Calculated properties

* Ba2Hg (space group I4/mmm): r²SCAN+SOC near-Fermi-level density of states (DOS, window half-width ≈ 0.2 eV) 0.951 states/eV per atom, average Fermi velocity 4.148 10⁵ m/s
* magnesium cadmium sulfide MgCd3S4 (space group P3m1), +1.5% uniaxial deformation along [0001]: r2SCAN low-frequency dielectric constant 8.2
* Bi3AsSe6 (space group R3m), ε_biax = +2% in the (0001) plane, all other strains zero: SevenNet-0+D3(BJ) (machine-learned potential) wavenumber of the lowest-lying optical phonon at the Brillouin zone centre (negative if imaginary) -71.07 1/cm
* MgCdHg2Se4 (space group I-42m): SOGGA11 hole eff. mass (directional harmonic avg.) 0.336 m0
* LiCuIn2Te3Se (space group Cm): PBEsol VRH shear modulus G 16.00 GPa, polycrystalline Young's modulus (Hill) 42.29 GPa, Γ-point frequency of the computational cell's topmost phonon branch 362.9 1/cm, mixing energy relative to LiCuIn2Te4 and LiCuIn2Se4 in the I-42m structure 5.344 meV per atom, isotropic Poisson ratio (VRH) 0.322, polycrystalline longitudinal elastic wave velocity vl 3.350 km/s
* NaIF6 (space group R-3): r2SCAN (remark: without LO-TO splitting) highest-frequency Γ mode without LO–TO splitting 570 1/cm
* In4SeS3 (space group Cm), -1% (100) biaxial strain: HSE06+D3(BJ) theoretical bandgap energy 1.68 eV
* L21 NbRu2Al, -0.8% uniaxial deformation along [001]: r2SCAN density 9.213 g/cm^3, mean nearest-neighbour distance 2.661 Å, distance from ruthenium to the closest atom in its first coordination shell 2.661 Å, distance from Ru to its farthest first-shell neighbor 2.661 Å, mean transverse normal strain 0.205 %
* Hf2CoN (space group Cmcm): r2SCAN (remark: without LO-TO splitting) highest-frequency Γ mode without LO–TO splitting 488 1/cm
* ytterbium ruthenium phosphide YbRu2P2 (space group I4/mmm): LDA (remark: doubtful: it includes the strain energy of another functional's geometry) formation energy per atom -1.08 eV/atom
* Ti2Cu3Ag intermetallic (space group P-6m2): PET-OMAD-S (machine-learned potential) average volume per atom 13.7 Å3/atom
* gadolinium aluminum telluride GdAlTe2 (space group P1): HSE06 maximum local spin moment 6.901 μB